{"formula": "Zr3PdCu2Al3", "sg": "P-62m", "case": "Au(Cu) center, 1 in 12", "xc": "r2SCAN meta-GGA", "energy of substitution [eV]": -0.71}
{"formula": "Fe2TiO5", "sg": "C2/c", "case": "vanadium-for-Ti substitution, 1 in 4", "xc": "HSE06 hybrid DFT", "remark": "doubtful: it includes the strain energy of another functional's geometry", "energy of substitution [eV]": 1.83}
{"formula": "ScInN2", "sg": "R3m", "case": "C substituting for N (site 2 of 8), 1 in 24", "xc": "DFT (PBEsol)", "energy of substitution [eV]": 3.98}
{"formula": "LaAgSeTe", "sg": "P2_1/c", "case": "I(Te) center, 1 in 8", "xc": "mBEEF", "remark": "doubtful: it includes the strain energy of another functional's geometry", "energy of substitution [eV]": 0.82}
{"formula": "Sr2CaAu2", "sg": "P4/mbm", "case": "Sc(Ca) center, 1 in 6", "xc": "SevenNet-0 (machine-learned potential)", "energy of substitution [eV]": 0.52}
{"formula": "TiPt2S2Se4", "sg": "P-3m1", "case": "Cl(Se) center (site 1 of 2), 1 in 16", "xc": "rVV10", "energy of substitution [eV]": 0.01}
{"formula": "Ti3Ir2Ge3", "sg": "P-62m", "case": "Si(Ge) center, 1 in 9", "xc": "MS-PBEl", "remark": "doubtful: it includes the strain energy of another functional's geometry", "energy of substitution [eV]": -0.01}
{"formula": "C11b Cr2Al", "sg": "I4/mmm", "case": "Zr substituting for Cr, 1 in 18", "xc": "DFT (PBEsol)", "energy of substitution [eV]": 1.47}
{"formula": "pyrochlore-type In2Si2O7", "case": "Re(In) center, 1 in 8", "xc": "r²SCAN+rVV10", "energy of substitution [eV]": 3.64}
{"formula": "V2MoFe", "sg": "Fm-3m", "case": "Mn(Fe) center, 1 in 8", "xc": "vdW-DF2", "remark": "doubtful: it includes the strain energy of another functional's geometry", "energy of substitution [eV]": -0.24}
{"formula": "ZnTe", "sg": "Pmmn", "case": "Cd(Zn) center (site 1 of 2), 1 in 12", "xc": "DFT (PBEsol)", "energy of substitution [eV]": 0.13}
{"formula": "D019 WIr3", "sg": "P6_3/mmc", "case": "Pt(Ir) center, 1 in 18", "xc": "DFT (PBEsol)", "energy of substitution [eV]": 0.39}
{"formula": "AuCu2InSn4", "sg": "P-3m1", "case": "Pd substituting for Cu, 1 in 8", "xc": "vdW-DF-cx", "remark": "doubtful: it includes the strain energy of another functional's geometry", "energy of substitution [eV]": -1.08}
{"formula": "LaAuZn2Ge", "sg": "I4mm", "case": "Ag substituting for Au, 1 in 5", "xc": "HSE06 hybrid DFT", "energy of substitution [eV]": 0.85}
{"formula": "CsNa2H3", "sg": "Immm", "case": "Ca(Na) center, 1 in 18", "xc": "HSE06 hybrid DFT", "energy of substitution [eV]": 0.58}
{"formula": "Si5C7", "sg": "Pmm2", "case": "P(Si) center (site 4 of 5), 1 in 20", "xc": "DFT (PBEsol)", "energy of substitution [eV]": 1.16}
{"formula": "Rb2PtTe2", "sg": "C2/m", "case": "Fe(Pt) center, 1 in 7", "xc": "r2SCAN meta-GGA", "energy of substitution [eV]": 1.40}
{"formula": "Sc2S3", "sg": "Fddd", "case": "Au(Sc) center (site 1 of 2), 1 in 16", "xc": "AM05", "remark": "doubtful: it includes the strain energy of another functional's geometry", "energy of substitution [eV]": 5.96}
{"formula": "Ti5Al2C2N", "sg": "R-3m", "case": "Hf(Ti) center (next to 3 C), 1 in 20", "xc": "r²SCAN+SOC", "energy of substitution [eV]": 0.34}
{"formula": "tetragonal Pt3Al", "sg": "P4/mbm", "case": "Cu(Pt) center (site 2 of 3), 1 in 24", "xc": "r2SCAN meta-GGA", "energy of substitution [eV]": 0.19}
{"formula": "ScSbSe3", "case": "Pb substituting for Sb in a sheet, 1 in 4", "xc": "DFT (PBEsol)", "energy of substitution [eV]": 0.02}
{"formula": "ScIBr", "sg": "P21/m", "case": "S substituting for Br, 1 in 8", "xc": "r²SCAN+D3(BJ)+SOC", "remark": "doubtful: it includes the strain energy of another functional's geometry", "energy of substitution [eV]": -0.92}
{"formula": "Ba3CaGe2O8", "sg": "P-3m1", "case": "Cl(O) center (2-fold site), 1 in 16", "xc": "SevenNet-l3i5 (machine-learned potential)", "energy of substitution [eV]": 2.22}
{"formula": "Ga7Al3", "sg": "P-1", "case": "Li(Ga) center (site 4 of 4), 1 in 28", "xc": "HSE06 hybrid DFT", "remark": "doubtful: it includes the strain energy of another functional's geometry", "energy of substitution [eV]": -0.81}